Relaxed structures from a DFT study of Ge on Si's site at the Si core of the Lomer edge dislocation in SiC (F-43m)

They can include metastable forms and reference structures, such as a clean host or a free molecule. Learned potentials proposed many of the starting structures, and made any amorphous part.

The defect in the dipole's cell (C280GeSi279), relaxed in r2SCAN:
560
Lattice="15.3561 -15.482 -1.5404 15.3562 15.482 1.5401 0 0 12.3218" pbc="T T T"
Si 15.312 -13.821 0
C 13.914 -12.653 0
C 16.967 -12.726 0
Si 15.744 -9.395 0.001
Si 18.818 -9.432 0.005
Si 12.736 -9.319 0
Si 9.728 -9.208 0
C 20.433 -8.353 -0.001
C 14.274 -8.263 0.001
C 17.307 -8.296 0.004
C 8.187 -8.195 0
C 11.269 -8.207 0
Si 6.649 -5.162 0
Si 9.726 -5.162 0
Si 12.734 -5.071 0
Si 15.73 -4.987 0.001
Si 18.82 -4.948 0
Si 21.967 -4.878 0
Si 25.123 -4.878 0
C 8.188 -4.178 0
C 5.178 -4.06 0
C 11.196 -4.059 0
C 14.163 -3.905 0
C 17.215 -3.86 0
C 20.339 -3.79 0
C 26.749 -3.79 0
C 23.544 -3.692 0
Si 7.038 -1.041 0
Si 9.337 -1.039 0
Si 4.176 -0.679 0
Si 12.198 -0.677 0
Si 1.124 -0.584 0
Si 15.25 -0.583 0
Si 18.355 -0.516 0
Si 28.732 -0.516 0
Si 21.55 -0.365 0
Si 25.537 -0.365 0
C 15.066 -14.907 1.541
Si 14.073 -11.565 1.54
Si 17.122 -11.632 1.54
C 18.759 -10.561 1.54
C 15.664 -10.489 1.54
C 12.677 -10.375 1.54
Si 8.188 -7.184 1.54
Si 11.272 -7.187 1.54
Si 14.286 -7.195 1.541
Si 17.322 -7.188 1.543
Si 20.435 -7.203 1.54
Si 23.547 -7.203 1.542
C 6.641 -6.177 1.54
C 9.734 -6.177 1.54
C 12.777 -6.118 1.541
C 15.785 -6.079 1.542
C 18.867 -6.074 1.541
C 21.989 -6.034 1.541
Si 8.188 -3.175 1.54
Si 5.25 -3.018 1.541
Si 11.124 -3.016 1.54
Si 14.04 -2.821 1.541
Si 17.096 -2.758 1.54
Si 20.256 -2.666 1.54
Si 26.832 -2.666 1.541
Si 23.544 -2.537 1.54
C 6.771 -2.05 1.541
C 9.603 -2.049 1.54
C 3.929 -1.76 1.541
C 12.445 -1.758 1.54
C 15.464 -1.67 1.54
C 18.559 -1.611 1.54
C 28.528 -1.612 1.54
C 21.771 -1.48 1.54
C 25.316 -1.48 1.54
Si 10.142 1.435 1.54
Si 3.041 1.589 1.549
Si 13.329 1.597 1.54
Si 16.418 1.661 1.54
Si 19.439 1.758 1.54
Si 27.648 1.757 1.54
Si 22.255 2.085 1.54
Si 24.832 2.085 1.54
C 8.191 2.411 1.54
C 11.597 2.655 1.54
C 14.764 2.756 1.54
C 17.816 2.829 1.54
C 20.701 3.047 1.54
C 26.386 3.047 1.54
C 23.543 3.322 1.54
Si 9.758 5.948 1.541
Si 6.636 5.957 1.546
Si 12.906 6.039 1.54
Si 15.985 6.084 1.54
Si 18.994 6.162 1.54
Si 22.002 6.274 1.54
C 8.195 7.119 1.545
C 11.303 7.13 1.541
C 14.419 7.177 1.54
C 17.455 7.217 1.54
C 20.461 7.274 1.54
Si 18.996 10.409 1.54
Si 12.911 10.534 1.54
Si 16 10.492 1.54
C 14.516 11.621 1.541
C 17.567 11.575 1.54
Si 6.235 1.421 1.55
C 4.77 2.613 1.595
Si 15.313 -13.821 3.081
C 13.916 -12.653 3.081
C 16.968 -12.726 3.081
Si 15.747 -9.397 3.081
Si 18.827 -9.442 3.081
Si 12.737 -9.32 3.08
Si 9.729 -9.208 3.081
C 20.432 -8.352 3.081
C 14.276 -8.264 3.081
C 17.313 -8.303 3.081
C 8.188 -8.196 3.081
C 11.271 -8.208 3.08
Si 6.649 -5.163 3.081
Si 9.726 -5.162 3.08
Si 12.734 -5.071 3.081
Si 15.73 -4.987 3.081
Si 18.821 -4.947 3.081
Si 21.966 -4.878 3.081
Si 25.123 -4.878 3.081
C 8.188 -4.178 3.08
C 5.178 -4.061 3.081
C 11.197 -4.059 3.081
C 14.163 -3.905 3.081
C 17.215 -3.859 3.081
C 20.339 -3.79 3.081
C 26.749 -3.79 3.081
C 23.544 -3.692 3.081
Si 7.038 -1.047 3.085
Si 9.337 -1.04 3.081
Si 4.175 -0.682 3.083
Si 12.198 -0.677 3.081
Si 1.123 -0.586 3.083
Si 15.25 -0.583 3.081
Si 18.355 -0.516 3.081
Si 28.732 -0.516 3.081
Si 21.55 -0.364 3.081
Si 25.537 -0.365 3.081
C 5.898 0.366 3.088
C 10.478 0.377 3.081
C 2.793 0.507 3.085
C 13.577 0.515 3.081
C 16.665 0.576 3.081
C 19.761 0.672 3.081
C 27.326 0.672 3.081
C 22.725 1.068 3.081
C 24.362 1.068 3.081
Si 8.188 3.577 3.081
Si 4.904 3.757 3.094
Si 11.469 3.761 3.081
Si 14.609 3.85 3.081
Si 17.658 3.917 3.081
Si 20.609 4.099 3.081
Si 26.478 4.099 3.08
Si 23.544 4.287 3.081
C 6.596 4.782 3.08
C 9.78 4.784 3.081
C 12.972 4.921 3.081
C 16.067 4.992 3.081
C 19.054 5.107 3.081
C 22.013 5.269 3.081
C 25.074 5.269 3.08
Si 11.298 8.279 3.081
Si 14.407 8.289 3.081
Si 17.444 8.285 3.081
Si 20.459 8.295 3.081
C 9.745 9.449 3.082
C 12.865 9.407 3.081
C 15.944 9.399 3.081
C 18.953 9.363 3.08
Si 14.635 12.723 3.081
Si 17.69 12.659 3.081
C 16.266 13.81 3.081
C 15.066 -14.907 4.621
Si 14.073 -11.565 4.621
Si 17.123 -11.632 4.621
C 18.76 -10.561 4.621
C 15.664 -10.49 4.621
C 12.677 -10.375 4.621
Si 8.188 -7.184 4.621
Si 11.273 -7.187 4.621
Si 14.287 -7.196 4.621
Si 17.325 -7.192 4.621
Si 20.435 -7.203 4.621
Si 23.544 -7.207 4.621
C 6.641 -6.177 4.621
C 9.735 -6.177 4.62
C 12.778 -6.118 4.621
C 15.787 -6.081 4.621
C 18.867 -6.074 4.621
C 21.988 -6.035 4.621
Si 8.189 -3.177 4.622
Si 5.25 -3.02 4.622
Si 11.124 -3.017 4.621
Si 14.04 -2.82 4.621
Si 17.096 -2.758 4.621
Si 20.256 -2.666 4.621
Si 26.832 -2.666 4.621
Si 23.544 -2.536 4.621
C 6.772 -2.055 4.623
C 9.603 -2.049 4.621
C 3.929 -1.763 4.622
C 12.445 -1.758 4.621
C 15.464 -1.67 4.621
C 18.559 -1.611 4.621
C 28.528 -1.612 4.621
C 21.771 -1.48 4.621
C 25.316 -1.48 4.621
Si 6.233 1.431 4.623
Si 10.141 1.435 4.621
Si 3.045 1.594 4.623
Si 13.328 1.597 4.621
Si 16.418 1.661 4.621
Si 19.439 1.758 4.621
Si 27.648 1.758 4.621
Si 22.255 2.085 4.621
Si 24.833 2.085 4.621
C 8.188 2.409 4.621
C 4.779 2.652 4.629
C 11.595 2.655 4.621
C 14.763 2.757 4.621
C 17.816 2.829 4.621
C 20.701 3.047 4.621
C 26.386 3.047 4.621
C 23.544 3.322 4.621
Si 6.622 5.946 4.621
Si 9.753 5.946 4.621
Si 12.904 6.039 4.621
Si 15.984 6.084 4.621
Si 18.994 6.162 4.621
Si 22.002 6.274 4.621
C 8.188 7.111 4.621
C 11.3 7.129 4.621
C 14.418 7.177 4.621
C 17.455 7.217 4.621
C 20.461 7.274 4.621
Si 18.996 10.409 4.621
Si 12.911 10.534 4.621
Si 15.999 10.492 4.621
C 14.516 11.621 4.621
C 17.566 11.574 4.621
Si 15.313 -13.821 6.161
C 13.916 -12.653 6.161
C 16.968 -12.726 6.161
Si 15.747 -9.397 6.161
Si 18.827 -9.442 6.161
Si 12.737 -9.32 6.161
Si 9.729 -9.208 6.161
C 20.432 -8.352 6.161
C 14.276 -8.264 6.161
C 17.313 -8.303 6.161
C 8.188 -8.196 6.161
C 11.27 -8.208 6.161
Si 6.649 -5.163 6.161
Si 9.727 -5.163 6.161
Si 12.735 -5.072 6.161
Si 15.73 -4.987 6.16
Si 18.821 -4.947 6.161
Si 21.966 -4.878 6.161
Si 25.122 -4.878 6.16
C 8.189 -4.18 6.161
C 5.178 -4.062 6.161
C 11.197 -4.059 6.161
C 14.163 -3.905 6.161
C 17.215 -3.859 6.161
C 20.339 -3.79 6.161
C 26.749 -3.79 6.161
C 23.544 -3.692 6.161
Si 7.037 -1.043 6.161
Si 9.337 -1.04 6.161
Si 4.176 -0.681 6.161
Si 12.197 -0.677 6.161
Si 1.123 -0.585 6.161
Si 15.25 -0.583 6.161
Si 18.355 -0.515 6.161
Si 28.732 -0.516 6.161
Si 21.55 -0.364 6.161
Si 25.537 -0.364 6.161
C 5.896 0.372 6.161
C 10.478 0.376 6.161
C 2.797 0.511 6.161
C 13.576 0.515 6.161
C 16.664 0.576 6.161
C 19.761 0.672 6.161
C 27.326 0.672 6.161
C 22.725 1.068 6.161
C 24.362 1.068 6.161
Si 8.187 3.577 6.161
Si 4.907 3.76 6.161
Si 11.468 3.761 6.161
Si 14.608 3.85 6.161
Si 17.658 3.917 6.161
Si 20.609 4.099 6.161
Si 26.478 4.099 6.161
Si 23.544 4.287 6.161
C 6.596 4.783 6.161
C 9.779 4.783 6.161
C 12.971 4.921 6.161
C 16.067 4.992 6.161
C 19.054 5.107 6.161
C 22.013 5.269 6.161
C 25.074 5.269 6.161
Si 11.297 8.278 6.161
Si 14.406 8.288 6.161
Si 17.444 8.285 6.161
Si 20.459 8.294 6.161
C 9.743 9.447 6.161
C 12.864 9.407 6.161
C 15.943 9.399 6.161
C 18.953 9.362 6.161
Si 14.634 12.722 6.161
Si 17.689 12.658 6.162
C 16.265 13.809 6.162
C 15.066 -14.908 7.701
Si 14.073 -11.565 7.701
Si 17.122 -11.632 7.701
C 18.759 -10.56 7.702
C 15.664 -10.489 7.701
C 12.677 -10.375 7.701
Si 8.188 -7.184 7.701
Si 11.272 -7.187 7.701
Si 14.286 -7.195 7.701
Si 17.322 -7.188 7.699
Si 20.435 -7.203 7.701
Si 23.547 -7.203 7.699
C 6.641 -6.177 7.702
C 9.734 -6.177 7.702
C 12.777 -6.118 7.701
C 15.785 -6.079 7.7
C 18.867 -6.074 7.701
C 21.989 -6.034 7.701
Si 8.189 -3.177 7.7
Si 5.25 -3.02 7.701
Si 11.125 -3.017 7.701
Si 14.04 -2.821 7.701
Si 17.096 -2.758 7.701
Si 20.256 -2.666 7.701
Si 26.832 -2.666 7.701
Si 23.544 -2.537 7.701
C 6.772 -2.055 7.699
C 9.604 -2.05 7.701
C 3.929 -1.763 7.7
C 12.445 -1.758 7.701
C 15.464 -1.67 7.701
C 18.559 -1.611 7.701
C 28.528 -1.612 7.701
C 21.771 -1.48 7.701
C 25.316 -1.48 7.701
Si 6.233 1.431 7.699
Si 10.141 1.435 7.701
Si 3.045 1.595 7.7
Si 13.328 1.597 7.701
Si 16.418 1.661 7.701
Si 19.439 1.758 7.701
Si 27.648 1.758 7.701
Si 22.255 2.085 7.701
Si 24.832 2.085 7.701
C 8.188 2.409 7.701
C 4.779 2.652 7.694
C 11.595 2.655 7.701
C 14.763 2.757 7.701
C 17.816 2.829 7.701
C 20.701 3.047 7.701
C 26.386 3.047 7.701
C 23.544 3.322 7.701
Si 6.622 5.946 7.701
Si 9.753 5.946 7.701
Si 12.904 6.039 7.701
Si 15.984 6.084 7.701
Si 18.994 6.162 7.701
Si 22.002 6.274 7.701
C 8.188 7.111 7.701
C 11.3 7.129 7.701
C 14.418 7.177 7.701
C 17.455 7.217 7.701
C 20.461 7.274 7.701
Si 18.996 10.408 7.701
Si 12.911 10.533 7.701
Si 15.999 10.492 7.701
C 14.516 11.62 7.701
C 17.566 11.573 7.701
Si 15.312 -13.821 9.242
C 13.914 -12.653 9.241
C 16.967 -12.726 9.242
Si 15.744 -9.395 9.241
Si 18.818 -9.432 9.237
Si 12.736 -9.319 9.242
Si 9.728 -9.208 9.242
C 20.433 -8.353 9.242
C 14.274 -8.263 9.241
C 17.307 -8.296 9.237
C 8.187 -8.195 9.242
C 11.269 -8.207 9.242
Si 6.649 -5.163 9.242
Si 9.726 -5.162 9.242
Si 12.734 -5.071 9.241
Si 15.73 -4.987 9.241
Si 18.82 -4.948 9.241
Si 21.967 -4.879 9.241
Si 25.123 -4.878 9.241
C 8.188 -4.178 9.242
C 5.178 -4.06 9.242
C 11.196 -4.059 9.241
C 14.163 -3.905 9.241
C 17.215 -3.86 9.241
C 20.339 -3.79 9.241
C 26.749 -3.79 9.241
C 23.544 -3.692 9.241
Si 7.039 -1.047 9.238
Si 9.338 -1.04 9.241
Si 4.175 -0.682 9.239
Si 12.198 -0.677 9.241
Si 1.123 -0.586 9.24
Si 15.25 -0.583 9.241
Si 18.355 -0.516 9.241
Si 28.732 -0.516 9.241
Si 21.55 -0.364 9.241
Si 25.537 -0.365 9.241
C 5.898 0.366 9.234
C 10.478 0.376 9.241
C 2.793 0.507 9.237
C 13.577 0.514 9.241
C 16.665 0.576 9.241
C 19.761 0.672 9.242
C 27.326 0.672 9.241
C 22.725 1.068 9.241
C 24.362 1.068 9.241
Si 8.188 3.577 9.241
Si 4.904 3.757 9.228
Si 11.469 3.761 9.242
Si 14.609 3.85 9.242
Si 17.658 3.917 9.241
Si 20.609 4.099 9.242
Si 26.478 4.099 9.241
Si 23.544 4.287 9.241
C 6.596 4.782 9.242
C 9.78 4.784 9.242
C 12.972 4.921 9.242
C 16.067 4.992 9.242
C 19.054 5.107 9.242
C 22.013 5.269 9.242
C 25.074 5.269 9.241
Si 11.298 8.279 9.241
Si 14.407 8.289 9.242
Si 17.444 8.285 9.242
Si 20.459 8.294 9.242
C 9.745 9.449 9.24
C 12.865 9.407 9.241
C 15.944 9.399 9.242
C 18.953 9.362 9.242
Si 14.634 12.722 9.241
Si 17.689 12.658 9.241
C 16.265 13.809 9.241
C 4.77 2.614 10.728
C 15.066 -14.907 10.782
Si 14.068 -11.564 10.782
Si 17.109 -11.629 10.782
C 15.653 -10.488 10.782
C 18.705 -10.521 10.782
C 12.673 -10.374 10.782
Si 8.187 -7.184 10.782
Si 11.272 -7.187 10.782
Si 14.286 -7.195 10.782
Si 17.322 -7.189 10.782
Si 20.435 -7.203 10.782
Si 23.547 -7.203 10.782
C 6.641 -6.177 10.782
C 9.734 -6.177 10.782
C 12.777 -6.117 10.782
C 15.785 -6.08 10.782
C 18.867 -6.074 10.782
C 21.989 -6.034 10.782
Si 8.188 -3.175 10.782
Si 5.25 -3.018 10.782
Si 11.124 -3.016 10.782
Si 14.04 -2.821 10.782
Si 17.096 -2.758 10.782
Si 20.256 -2.666 10.782
Si 26.832 -2.666 10.782
Si 23.544 -2.537 10.782
C 6.771 -2.05 10.782
C 9.603 -2.049 10.782
C 3.929 -1.76 10.782
C 12.445 -1.758 10.782
C 15.464 -1.67 10.782
C 18.559 -1.612 10.782
C 28.528 -1.612 10.782
C 21.771 -1.48 10.782
C 25.316 -1.48 10.782
Si 6.235 1.421 10.772
Si 10.142 1.435 10.782
Si 3.041 1.588 10.774
Si 13.329 1.597 10.782
Si 16.418 1.661 10.782
Si 19.439 1.758 10.782
Si 27.648 1.757 10.781
Si 22.255 2.085 10.782
Si 24.832 2.085 10.782
C 8.191 2.41 10.782
C 11.598 2.655 10.782
C 14.764 2.756 10.782
C 17.816 2.829 10.782
C 20.701 3.047 10.782
C 26.386 3.047 10.782
C 23.543 3.322 10.782
Si 9.758 5.948 10.781
Si 6.636 5.957 10.776
Si 12.906 6.039 10.782
Si 15.985 6.084 10.782
Si 18.994 6.162 10.782
Si 22.002 6.274 10.782
C 8.195 7.119 10.778
C 11.303 7.13 10.781
C 14.419 7.177 10.782
C 17.455 7.217 10.782
C 20.461 7.274 10.782
Si 18.996 10.409 10.782
Si 12.911 10.534 10.782
Si 15.999 10.492 10.782
C 14.516 11.621 10.782
C 17.567 11.574 10.782
C 5.896 0.376 12.322
C 10.478 0.377 12.322
C 2.797 0.513 12.322
C 13.577 0.515 12.322
C 16.665 0.575 12.322
C 19.761 0.672 12.322
C 27.326 0.672 12.322
C 22.725 1.068 12.322
C 24.362 1.068 12.322
Si 8.207 3.582 12.322
Ge 4.917 3.766 12.322
Si 11.475 3.762 12.322
Si 14.611 3.85 12.322
Si 17.659 3.917 12.322
Si 20.609 4.099 12.322
Si 26.476 4.099 12.322
Si 23.543 4.287 12.322
C 6.667 4.822 12.322
C 9.793 4.785 12.322
C 12.976 4.921 12.322
C 16.069 4.992 12.322
C 19.054 5.107 12.322
C 22.013 5.269 12.322
C 25.073 5.269 12.322
Si 11.298 8.279 12.322
Si 14.407 8.289 12.322
Si 17.444 8.285 12.322
Si 20.459 8.295 12.322
C 9.745 9.449 12.322
C 12.865 9.407 12.322
C 15.944 9.399 12.322
C 18.953 9.363 12.322
Si 14.635 12.723 12.322
Si 17.69 12.659 12.322
C 16.266 13.81 12.322
